Simulation summary

formula, system, method, remark, "median relative site energy vs. the most stable site, other sites only [eV]"
excess oxygen atom in a-W39Si23N38, mean of the model structures, r²SCAN on a learned potential's geometries, "a learned potential made the glass; too high, as those sites weren't relaxed in DFT", 2.92
excess boron atom in a-Ta4N5, mean of the model structures, r²SCAN on a learned potential's geometries, "a learned potential made the glass; too high, as those sites weren't relaxed in DFT", 2.72